{"formula": "Ti3V3Au2", "sg": "R32", "xc": "r²SCAN", "max. atomic-sphere spin moment ms [Bohr magnetons]": 1.48}
{"formula": "C12H8AgF6N6P", "sg": "P-1", "xc": "r2SCAN+rVV10", "electron effective mass along the b axis [m₀]": 0.73, "effective electron mass at 3° to the a direction [m₀]": 7.8}
{"formula": "MgZr4Rh5", "sg": "P4/mmm", "xc": "r²SCAN", "11 component of the elastic stiffness tensor in Voigt notation [GPa]": 176, "12 component of the elastic stiffness tensor in Voigt notation [GPa]": 156, "13 component of the elastic stiffness tensor in Voigt notation [GPa]": 138, "33 component of the elastic stiffness tensor in Voigt notation [GPa]": 193, "44 component of the elastic stiffness tensor in Voigt notation [GPa]": 45.5, "66 component of the elastic stiffness tensor in Voigt notation [GPa]": 58.7}
{"formula": "BaYPd4In2", "sg": "P-6m2", "xc": "r²SCAN", "imaginary part of the dielectric constant due to interband transitions at 3 eV": 8.2, "imaginary part of the dielectric constant due to interband transitions at 5 eV": 5.6}
{"formula": "K2ZrS4", "sg": "Pbca", "xc": "r2SCAN+rVV10", "formation energy per atom [eV atom⁻¹]": -1.52}
{"formula": "PtSbTe4", "sg": "P2/m", "xc": "r2SCAN+rVV10", "imaginary part of the dielectric constant due to interband transitions at 3 eV": 13, "imaginary part of the dielectric constant due to interband transitions at 5 eV": 5.0}
{"formula": "Na3CrF6", "sg": "P21/c", "xc": "r2SCAN+U shifted to the HSE06 gap", "direct absorption onset at α = 1 μm⁻¹ [eV]": 6.11, "computed excess of the optical onset over the energy gap [eV]": 0.11, "direct absorption onset at α = 10 μm⁻¹ [eV]": 8.66, "linear absorption coefficient (direct transitions, 589 nm) [per μm]": 0.00, "ideal solar cell efficiency for a 0.5 μm thick absorber with direct absorption only [%]": 0.0}
{"formula": "VPO4", "sg": "Pnma", "xc": "r2SCAN+U", "dE_g/dP [meV/GPa]": -4.7, "computed dE_g/d ln V [eV]": 0.54, "volume dependence of the magnetic moment, ∂ln m/∂ln V": 0.17, "B [GPa]": 115}